According to GGA-PBEsol, ZnGaAlSe₄ in I-4, No. 82 (at 1 GPa) has a calculated VBM–CBM gap of 1.9 eV.

At the r2SCAN meta-GGA level, In₂ScAlO₆ in I4/m, No. 87 (at 4 GPa) shows a me* of 0.22 mₑ.

According to GGA-PBE, SnGe₂Te₃ in I4/mmm, No. 139 has an average volume per atom of 29 Å^3/atom.

In the lab, unstrained BN (phase not stated) shows a band gap of 6.0 eV. According to GW (G₀W₀@PBE), BN (boron nitride) in Fmm2, No. 42 (-2.4% equibiaxial strain in (010)) has a calculated VBM–CBM gap of 5.1 eV.

At the GGA-PBE level, SrMgFeH₆ in F-43m, No. 216 shows an average volume per atom of 9 Å^3/atom.

At the MS2 level, hexagonal BaVSe₃ in P6₃/mmc, No. 194 (spin-paired calculation) shows an electronic density of states near the Fermi level (within about 0.2 eV) of 0.586 states/eV per atom.

According to GGA-PBEsol, Li₂CoGeO₄ in P2/m, No. 10 (uniaxial strain ∥ [010]: +2%, transverse dimensions constant) has a calculated VBM–CBM gap of 0.0 eV.

At the optB88-vdW level, HfNb₂CrC₄ in R3m, No. 160 shows an electronic density of states near the Fermi level (within about 0.2 eV) of 0.402 states/eV per atom, a spin polarisation near the Fermi level of 15.50 % and a maximum spin magnetic moment on a single atom of 1.981 μB.

At the MACE-MPA-0 (machine-learned potential) level, In2GaAl4P7 in Imm2 (-0.5% biaxial strain in the (001) plane) shows a strain energy per atom of 0.400 meV/atom and an average in-plane stress (σxx + σyy)/2 (tensile > 0) of -0.575 GPa.

At the GGA-PBEsol level, BaPbHfZrO₆ in Pmmm, No. 47 (+2% [010] uniaxial strain) shows a strain energy per atom of 3.904 meV/atom and a tension-positive uniaxial stress of 4.353 GPa.

According to SCAN, NaNbN₂ in R-3m, No. 166 (+3% biaxial strain parallel to (0001), zero out-of-plane strain) has a directionally averaged hole effective mass (harmonic mean) of 0.306 mₑ, a strain energy per atom of 29.19 meV/atom and an average in-plane stress (σxx + σyy)/2 (tensile > 0) of 12.93 GPa.

At the AM05 level, cubic cesium lead bromide in Pm-3m, No. 221 (-0.75% equibiaxial strain in (001)) shows a me* of 0.20 mₑ.